Computed values

Formula	Space group	Functional	Remark	Result
SrNiC	P42/mmc	r²SCAN	the magnetic order is undecided	maximum magnetic moment on an individual atom 0.41 Bohr magnetons; net magnetization 0.00 T; modulus of the electron spin polarization P(E_F) 0.00 %; energy of the lowest non-ferromagnetic order relative to the ferromagnetic state -3 meV per magnetic atom
NaLaCr2O4	P4/mmm	r2SCAN+U	-	maximum magnetic moment on an individual atom 2.81 Bohr magnetons; net magnetization 0.00 T; energy of the lowest non-ferromagnetic order relative to the ferromagnetic state -254 meV per magnetic atom